formula & case & functional & remark & log10 of the forward rate constant in s⁻¹ (200 °C) & log10 of the forward rate constant in s⁻¹ (300 °C) & log10 of the forward rate constant in s⁻¹ (400 °C) \\
\hline
the reaction MoO2Cl2* → MoOCl2* + O* on Mo(321) precovered with 7.2 CO per nm² & 1.11 nm² cell & harmonic transition-state theory on optB88-vdW//rev-vdW-DF2 & the same calculation in rev-vdW-DF2 missed its lab check on clean surfaces' barriers; the layer rearranges into a higher form than its reference, and a lower one may exist; it may split as it lands; may be too fast, as any rise to the separated fragments isn't counted & 8.0 & 8.9 & 9.6 \\